First-principles data

ScNi$_2$Al [P4/mmm, tetragonal]; PBEsol; bulk resistivity × MFP, directional mean: 8.310 10⁻¹⁶ Ω m²; basal-plane resistivity scaling figure of merit (ρ$_{0λ}$): 8.946 10⁻¹⁶ Ω m²; c-axis resistivity–mean free path product: 7.274 10⁻¹⁶ Ω m²; Poisson's ratio (Voigt–Reuss–Hill average): 0.349; aggregate compressional wave velocity V$_P$: 5.878 km s⁻¹; transverse wave speed c$_T$ in a polycrystalline solid: 2.827 km s⁻¹
LaPd$_2$Cd [R-3m, rhombohedral]; PBEsol; bulk resistivity × MFP, directional mean: 13.37 10⁻¹⁶ Ω m²; basal-plane resistivity scaling figure of merit (ρ$_{0λ}$): 10.90 10⁻¹⁶ Ω m²; c-axis resistivity–mean free path product: 24.44 10⁻¹⁶ Ω m²; Poisson's ratio (Voigt–Reuss–Hill average): 0.343; aggregate compressional wave velocity V$_P$: 3.615 km s⁻¹; transverse wave speed c$_T$ in a polycrystalline solid: 1.768 km s⁻¹